Relaxed structures from a DFT study of atomic O adsorbed on Ru(10-15) precovered with 1.2 dmbd per nm²

They can include metastable forms and reference structures, such as a clean host or a free molecule. Learned potentials proposed many of the starting structures, and made any amorphous part.

A slab (C12H20ORu100), relaxed in rev-vdW-DF2 with the first 50 atoms held:
133
Lattice="14.2115 0 0 -6.4626 11.9131 0 0 0 25" pbc="T T F"
Ru 7.378 0.919 6
Ru 6.086 3.301 6
Ru 4.793 5.684 6
Ru 3.501 8.067 6
Ru 2.208 10.449 6
Ru 0.273 0.148 6.134
Ru -1.02 2.53 6.134
Ru -2.312 4.913 6.134
Ru -3.605 7.296 6.134
Ru -4.897 9.678 6.134
Ru 4.793 1.058 6.803
Ru 3.501 3.441 6.803
Ru 2.208 5.824 6.803
Ru 0.916 8.206 6.803
Ru -0.377 10.589 6.803
Ru 11.899 0.287 6.937
Ru 10.607 2.67 6.937
Ru 9.314 5.053 6.937
Ru 8.022 7.435 6.937
Ru 6.729 9.818 6.937
Ru 2.208 1.198 7.607
Ru 0.916 3.581 7.607
Ru -0.377 5.963 7.607
Ru -1.669 8.346 7.607
Ru -2.962 10.729 7.607
Ru 9.314 0.427 7.741
Ru 8.022 2.81 7.741
Ru 6.729 5.192 7.741
Ru 5.437 7.575 7.741
Ru 4.144 9.957 7.741
Ru -0.377 1.338 8.411
Ru -1.669 3.72 8.411
Ru -2.962 6.103 8.411
Ru -4.254 8.485 8.411
Ru -5.547 10.868 8.411
Ru 6.729 0.567 8.544
Ru 5.437 2.949 8.544
Ru 4.144 5.332 8.544
Ru 2.852 7.714 8.544
Ru 1.559 10.097 8.544
Ru 11.25 1.477 9.214
Ru 9.957 3.86 9.214
Ru 8.665 6.242 9.214
Ru 7.372 8.625 9.214
Ru 6.08 11.008 9.214
Ru 4.144 0.706 9.348
Ru 2.852 3.089 9.348
Ru 1.559 5.471 9.348
Ru 0.267 7.854 9.348
Ru -1.026 10.237 9.348
Ru 8.67 1.623 10.022
Ru 7.38 4.005 10.02
Ru 6.092 6.387 10.017
Ru 4.8 8.769 10.019
Ru 3.504 11.145 10.021
Ru 1.562 0.844 10.117
Ru 0.271 3.224 10.11
Ru -1.019 5.612 10.117
Ru -2.307 7.997 10.116
Ru -3.607 10.374 10.114
Ru 6.081 1.749 10.779
Ru 4.787 4.138 10.789
Ru 3.488 6.511 10.812
Ru 2.19 8.911 10.807
Ru 0.917 11.288 10.759
Ru 13.173 0.988 10.917
Ru 11.879 3.376 10.937
Ru 10.588 5.744 10.944
Ru 9.306 8.118 10.938
Ru 8 10.516 10.948
Ru 3.46 1.892 11.619
Ru 0.882 6.649 11.601
Ru -1.692 11.414 11.63
Ru 10.578 1.115 11.705
Ru 9.287 3.494 11.73
Ru 2.191 4.277 11.671
Ru 8 5.875 11.748
Ru 6.709 8.263 11.748
Ru -0.394 9.053 11.668
Ru 5.416 10.654 11.729
Ru 0.887 2.006 12.327
Ru -0.392 4.419 12.311
Ru -1.71 6.773 12.334
Ru -3.003 9.165 12.335
Ru -4.287 11.548 12.327
Ru 4.154 8.418 12.448
Ru 7.976 1.237 12.465
Ru 6.704 3.63 12.457
Ru 5.391 6.001 12.48
Ru 2.808 10.759 12.484
Ru 12.567 2.214 13.138
Ru 11.319 4.594 13.12
Ru 10.008 6.968 13.09
Ru 8.72 9.33 13.089
Ru 7.444 11.752 13.141
Ru 5.436 1.414 13.285
Ru 4.175 3.841 13.265
Ru 2.943 6.127 13.302
Ru 1.583 8.633 13.296
Ru 0.299 10.942 13.29
O 2.082 7.287 14.529
H 10.527 0.685 14.793
C 11.695 3.117 15.002
C 4.758 2.458 15.142
H 4.867 11.055 15.094
H -2.842 11.907 15.117
C 12.693 0.821 15.178
C 12.855 2.269 15.246
H 10.695 2.726 15.211
C 5.809 0.181 15.336
C 5.946 1.634 15.338
H 8.12 1.818 15.251
H 0.82 2.413 15.346
H 11.829 4.168 15.338
C 7.352 11.829 15.29
C 11.322 0.203 15.381
H 7.252 3.354 15.422
H 4.901 3.524 15.423
H -1.988 10.388 15.398
C 0.5 11.22 15.418
H 3.782 2.07 15.453
H -0.033 3.958 15.495
H 0.559 0.304 15.656
C 7.247 2.295 15.725
H 7.118 10.829 15.673
C -1.995 11.457 15.655
H 1.47 11.653 15.677
C -0.08 2.892 15.761
H 0.328 10.249 15.897
H 11.054 0.274 16.452
H -2.188 11.551 16.74
H 7.386 2.246 16.822
H -0.037 2.808 16.863

A slab (C12H20ORu100), relaxed in rev-vdW-DF2 with the first 50 atoms held:
133
Lattice="14.2115 0 0 -6.4626 11.9131 0 0 0 25" pbc="T T F"
Ru 7.378 0.919 6
Ru 6.086 3.301 6
Ru 4.793 5.684 6
Ru 3.501 8.067 6
Ru 2.208 10.449 6
Ru 0.273 0.148 6.134
Ru -1.02 2.53 6.134
Ru -2.312 4.913 6.134
Ru -3.605 7.296 6.134
Ru -4.897 9.678 6.134
Ru 4.793 1.058 6.803
Ru 3.501 3.441 6.803
Ru 2.208 5.824 6.803
Ru 0.916 8.206 6.803
Ru -0.377 10.589 6.803
Ru 11.899 0.287 6.937
Ru 10.607 2.67 6.937
Ru 9.314 5.053 6.937
Ru 8.022 7.435 6.937
Ru 6.729 9.818 6.937
Ru 2.208 1.198 7.607
Ru 0.916 3.581 7.607
Ru -0.377 5.963 7.607
Ru -1.669 8.346 7.607
Ru -2.962 10.729 7.607
Ru 9.314 0.427 7.741
Ru 8.022 2.81 7.741
Ru 6.729 5.192 7.741
Ru 5.437 7.575 7.741
Ru 4.144 9.957 7.741
Ru -0.377 1.338 8.411
Ru -1.669 3.72 8.411
Ru -2.962 6.103 8.411
Ru -4.254 8.485 8.411
Ru -5.547 10.868 8.411
Ru 6.729 0.567 8.544
Ru 5.437 2.949 8.544
Ru 4.144 5.332 8.544
Ru 2.852 7.714 8.544
Ru 1.559 10.097 8.544
Ru 11.25 1.477 9.214
Ru 9.957 3.86 9.214
Ru 8.665 6.242 9.214
Ru 7.372 8.625 9.214
Ru 6.08 11.008 9.214
Ru 4.144 0.706 9.348
Ru 2.852 3.089 9.348
Ru 1.559 5.471 9.348
Ru 0.267 7.854 9.348
Ru -1.026 10.237 9.348
Ru 8.674 1.619 10.013
Ru 7.377 4.004 10.008
Ru 6.082 6.389 10.014
Ru 4.8 8.771 10.023
Ru 3.505 11.154 10.023
Ru 1.567 0.85 10.107
Ru 0.272 3.229 10.115
Ru -1.021 5.615 10.119
Ru -2.31 7.993 10.119
Ru -3.602 10.378 10.12
Ru 6.063 1.758 10.81
Ru 4.788 4.139 10.788
Ru 3.491 6.527 10.778
Ru 2.205 8.91 10.762
Ru 0.904 11.276 10.807
Ru 13.18 0.975 10.94
Ru 11.878 3.367 10.945
Ru 10.602 5.755 10.919
Ru 9.299 8.119 10.947
Ru 8.002 10.513 10.938
Ru 2.185 4.255 11.617
Ru 0.891 6.654 11.63
Ru -1.697 11.415 11.599
Ru 10.58 1.114 11.746
Ru 3.49 1.89 11.674
Ru 9.281 3.507 11.713
Ru 7.996 5.872 11.713
Ru 6.707 8.259 11.743
Ru -0.385 9.029 11.666
Ru 5.412 10.643 11.75
Ru 0.878 2.018 12.332
Ru -0.388 4.389 12.323
Ru -1.687 6.786 12.324
Ru -3.005 9.194 12.327
Ru -4.29 11.55 12.324
Ru 8.025 1.276 12.444
Ru 6.674 3.631 12.478
Ru 5.408 6.021 12.457
Ru 4.099 8.399 12.462
Ru 2.798 10.787 12.482
Ru 12.611 2.193 13.083
Ru 11.289 4.578 13.13
Ru 10.013 6.953 13.136
Ru 8.711 9.375 13.081
Ru 7.42 11.731 13.087
Ru 5.452 1.507 13.301
Ru 4.208 3.794 13.264
Ru 2.858 6.171 13.282
Ru 1.577 8.58 13.289
Ru 0.346 10.912 13.297
O 5.962 0.154 14.53
H 8.575 3.554 14.893
H 7.653 5.56 14.983
C 3.344 5.044 15.141
H 0.664 5.477 15.137
C -2.431 4.588 15.246
C 10.365 4.774 15.201
C 9.751 6.111 15.222
C -3.686 7.31 15.224
C 3.322 6.489 15.333
C 2.041 7.187 15.335
H 4.693 8.193 15.253
H 10.023 2.642 15.353
H 2.481 4.444 15.445
H 4.31 4.57 15.422
H 5.471 6.611 15.416
H -0.11 7.044 15.415
H -2.604 7.285 15.37
C 1.959 8.632 15.411
C 9.484 3.586 15.514
H -1.766 5.422 15.476
H 7.926 7.237 15.498
H 12.146 3.622 15.612
C 8.292 6.205 15.607
H -4.157 8.218 15.615
H 2.863 9.198 15.643
C 0.767 6.432 15.671
C 4.594 7.201 15.721
H 1.066 9.034 15.902
H 9.165 3.625 16.573
H 8.157 5.899 16.661
H 0.743 6.226 16.757
H 4.633 7.338 16.818

A slab (C12H20ORu100), relaxed in rev-vdW-DF2 with the first 50 atoms held:
133
Lattice="14.2115 0 0 -6.4626 11.9131 0 0 0 25" pbc="T T F"
Ru 7.378 0.919 6
Ru 6.086 3.301 6
Ru 4.793 5.684 6
Ru 3.501 8.067 6
Ru 2.208 10.449 6
Ru 0.273 0.148 6.134
Ru -1.02 2.53 6.134
Ru -2.312 4.913 6.134
Ru -3.605 7.296 6.134
Ru -4.897 9.678 6.134
Ru 4.793 1.058 6.803
Ru 3.501 3.441 6.803
Ru 2.208 5.824 6.803
Ru 0.916 8.206 6.803
Ru -0.377 10.589 6.803
Ru 11.899 0.287 6.937
Ru 10.607 2.67 6.937
Ru 9.314 5.053 6.937
Ru 8.022 7.435 6.937
Ru 6.729 9.818 6.937
Ru 2.208 1.198 7.607
Ru 0.916 3.581 7.607
Ru -0.377 5.963 7.607
Ru -1.669 8.346 7.607
Ru -2.962 10.729 7.607
Ru 9.314 0.427 7.741
Ru 8.022 2.81 7.741
Ru 6.729 5.192 7.741
Ru 5.437 7.575 7.741
Ru 4.144 9.957 7.741
Ru -0.377 1.338 8.411
Ru -1.669 3.72 8.411
Ru -2.962 6.103 8.411
Ru -4.254 8.485 8.411
Ru -5.547 10.868 8.411
Ru 6.729 0.567 8.544
Ru 5.437 2.949 8.544
Ru 4.144 5.332 8.544
Ru 2.852 7.714 8.544
Ru 1.559 10.097 8.544
Ru 11.25 1.477 9.214
Ru 9.957 3.86 9.214
Ru 8.665 6.242 9.214
Ru 7.372 8.625 9.214
Ru 6.08 11.008 9.214
Ru 4.144 0.706 9.348
Ru 2.852 3.089 9.348
Ru 1.559 5.471 9.348
Ru 0.267 7.854 9.348
Ru -1.026 10.237 9.348
Ru 8.67 1.62 10.026
Ru 7.374 4.01 10.017
Ru 6.089 6.39 10.015
Ru 4.799 8.773 10.02
Ru 3.501 11.152 10.025
Ru 1.567 0.855 10.117
Ru 0.273 3.231 10.113
Ru -1.026 5.614 10.116
Ru -2.318 7.996 10.114
Ru -3.609 10.381 10.114
Ru 6.082 1.762 10.777
Ru 4.793 4.146 10.784
Ru 3.486 6.516 10.812
Ru 2.181 8.909 10.807
Ru 0.907 11.299 10.769
Ru 13.174 0.983 10.943
Ru 11.892 3.353 10.938
Ru 10.591 5.74 10.917
Ru 9.304 8.121 10.945
Ru 7.997 10.516 10.941
Ru 0.88 6.653 11.596
Ru -0.409 9.028 11.637
Ru -1.678 11.405 11.637
Ru 10.577 1.117 11.729
Ru 3.492 1.88 11.654
Ru 9.287 3.5 11.705
Ru 2.185 4.274 11.673
Ru 8.016 5.882 11.722
Ru 6.706 8.264 11.752
Ru 5.401 10.649 11.755
Ru 0.869 2.019 12.342
Ru -0.388 4.42 12.311
Ru -1.714 6.793 12.322
Ru -3.003 9.177 12.331
Ru -4.294 11.553 12.329
Ru 4.143 8.425 12.449
Ru 7.961 1.254 12.47
Ru 6.683 3.642 12.468
Ru 5.383 6.019 12.48
Ru 2.794 10.772 12.48
Ru 12.61 2.22 13.121
Ru 11.293 4.565 13.138
Ru 10.031 6.982 13.143
Ru 8.696 9.367 13.088
Ru 7.42 11.741 13.088
Ru 4.184 3.841 13.22
Ru 5.41 1.465 13.3
Ru 2.932 6.134 13.3
Ru 1.562 8.63 13.299
Ru 0.313 10.938 13.318
O 2.069 7.271 14.53
H 8.931 3.691 14.817
C 11.602 3.36 15.009
H 8.064 5.205 15.098
H -2.315 10.809 15.117
H 8.297 1.401 15.158
H 10.735 2.732 15.231
C 11.52 4.797 15.241
C 10.214 5.444 15.18
H 12.563 2.906 15.335
H -1.39 6.552 15.312
C 10.062 6.878 15.29
H 3.422 0.474 15.444
C 5.586 0.539 15.363
C 5.581 1.972 15.415
C 8.953 4.628 15.393
C 0.385 10.26 15.411
C 0.383 11.691 15.399
H -0.55 5.001 15.454
H 6.501 2.52 15.622
H -3.303 7.471 15.648
H -0.537 9.7 15.584
H 2.533 11.754 15.636
C -1.47 5.538 15.732
H 9.097 7.223 15.679
C -2.18 11.744 15.679
C 8.124 0.498 15.77
H 4.682 2.454 15.814
H 1.287 9.764 15.78
H 8.866 4.378 16.468
H 8.081 0.817 16.828
H -1.499 5.626 16.834
H -2.214 11.508 16.759

A slab (C12H20ORu100), relaxed in rev-vdW-DF2 with the first 50 atoms held:
133
Lattice="14.2115 0 0 -6.4626 11.9131 0 0 0 25" pbc="T T F"
Ru 7.378 0.919 6
Ru 6.086 3.301 6
Ru 4.793 5.684 6
Ru 3.501 8.067 6
Ru 2.208 10.449 6
Ru 0.273 0.148 6.134
Ru -1.02 2.53 6.134
Ru -2.312 4.913 6.134
Ru -3.605 7.296 6.134
Ru -4.897 9.678 6.134
Ru 4.793 1.058 6.803
Ru 3.501 3.441 6.803
Ru 2.208 5.824 6.803
Ru 0.916 8.206 6.803
Ru -0.377 10.589 6.803
Ru 11.899 0.287 6.937
Ru 10.607 2.67 6.937
Ru 9.314 5.053 6.937
Ru 8.022 7.435 6.937
Ru 6.729 9.818 6.937
Ru 2.208 1.198 7.607
Ru 0.916 3.581 7.607
Ru -0.377 5.963 7.607
Ru -1.669 8.346 7.607
Ru -2.962 10.729 7.607
Ru 9.314 0.427 7.741
Ru 8.022 2.81 7.741
Ru 6.729 5.192 7.741
Ru 5.437 7.575 7.741
Ru 4.144 9.957 7.741
Ru -0.377 1.338 8.411
Ru -1.669 3.72 8.411
Ru -2.962 6.103 8.411
Ru -4.254 8.485 8.411
Ru -5.547 10.868 8.411
Ru 6.729 0.567 8.544
Ru 5.437 2.949 8.544
Ru 4.144 5.332 8.544
Ru 2.852 7.714 8.544
Ru 1.559 10.097 8.544
Ru 11.25 1.477 9.214
Ru 9.957 3.86 9.214
Ru 8.665 6.242 9.214
Ru 7.372 8.625 9.214
Ru 6.08 11.008 9.214
Ru 4.144 0.706 9.348
Ru 2.852 3.089 9.348
Ru 1.559 5.471 9.348
Ru 0.267 7.854 9.348
Ru -1.026 10.237 9.348
Ru 8.671 1.622 10.017
Ru 7.38 4.002 10.02
Ru 6.085 6.388 10.021
Ru 4.797 8.772 10.018
Ru 3.503 11.155 10.016
Ru 1.567 0.85 10.112
Ru 0.276 3.233 10.119
Ru -1.017 5.609 10.115
Ru -2.314 7.997 10.109
Ru -3.606 10.376 10.116
Ru 6.075 1.764 10.779
Ru 4.792 4.146 10.76
Ru 3.49 6.51 10.807
Ru 2.186 8.906 10.81
Ru 0.91 11.29 10.789
Ru 13.179 0.977 10.936
Ru 11.884 3.368 10.939
Ru 10.602 5.755 10.938
Ru 9.305 8.122 10.939
Ru 7.998 10.511 10.939
Ru 3.478 1.891 11.63
Ru 0.889 6.648 11.596
Ru -1.699 11.403 11.622
Ru 10.579 1.119 11.737
Ru 9.287 3.5 11.723
Ru 2.203 4.261 11.666
Ru 7.998 5.875 11.719
Ru 6.699 8.255 11.742
Ru -0.387 9.043 11.666
Ru 5.409 10.647 11.749
Ru 0.872 2.018 12.336
Ru -0.413 4.401 12.329
Ru -1.664 6.802 12.305
Ru -3.002 9.178 12.331
Ru -4.297 11.542 12.328
Ru 4.147 8.422 12.448
Ru 7.992 1.26 12.457
Ru 6.681 3.634 12.465
Ru 5.379 6.021 12.484
Ru 2.797 10.779 12.481
Ru 12.584 2.185 13.08
Ru 11.327 4.598 13.137
Ru 10.027 6.983 13.139
Ru 8.694 9.352 13.08
Ru 7.421 11.736 13.089
Ru 5.445 1.403 13.284
Ru 4.163 3.815 13.292
Ru 2.926 6.146 13.298
Ru 1.567 8.651 13.3
Ru 0.329 10.936 13.266
O 2.053 7.288 14.529
C 5.944 0.258 15.137
H 3.261 0.645 15.115
H 8.652 5.856 15.147
C 9.255 6.768 15.13
H 9.692 4.11 15.213
C 10.782 4.191 15.174
C 5.901 1.703 15.338
C 4.609 2.38 15.337
H 7.237 3.428 15.266
C -2.787 5.461 15.302
H -0.734 6.24 15.291
C -3.537 6.726 15.303
H 8.054 1.861 15.42
H 2.452 2.19 15.387
C 4.504 3.823 15.421
H -1.878 8.154 15.367
H -1.376 11.563 15.442
H 0.454 11.71 15.419
H 8.724 7.652 15.501
C 3.343 1.602 15.65
H 11.308 3.317 15.575
C 7.164 2.431 15.73
H 5.395 4.402 15.679
H -0.877 4.513 15.661
H -3.475 8.846 15.717
C -1.358 5.49 15.801
H 3.596 4.206 15.899
C -2.845 7.956 15.854
H 3.312 1.392 16.735
H 7.202 2.564 16.828
H -1.344 5.731 16.881
H -2.654 7.829 16.935
